First-principles data

formula & space group & system & method & remark & lowest eigenvalue of the elastic dipole tensor in charge state +1, with the Fermi level at the VBM (positive for lattice expansion) [eV] & intermediate principal component of the defect elastic dipole in charge state +1, Fermi energy at the valence-band maximum, positive for a defect that expands the host [eV] & maximum principal elastic dipole, charge +1, E$_F$ − E$_{VBM}$ = 0 (positive for expansion) [eV] \\
\hline
HfZrO4 & Pc & C on O's site next to Ga on Hf's site, an ordered alloy, in its lowest form at each charge & r²SCAN & not checked against measurements & -1.9 & 5.1 & 9.9 \\